HSE06 run on a Si dangling bond (backed by three N) with added CH3 near the interface of Si3N4 on the polar faces of GaN, 1.0 Å into the amorphous Si3N4 from interface 2, the N face, (000-1), of GaN against Si3N4 (remark: one site in one model; the site was built around H, so may be tight; a lower structure may be missing; not checked against measurements) finished: passivation reaction energy (negative if exothermic) exchanging atoms with graphite and H2 molecules (Fermi level at mid-gap of GaN) = -0.01 eV, CH4-based passivation reaction energy with 1/2 H2 by-product (negative if exothermic), Fermi energy at mid-gap of GaN = 1.36 eV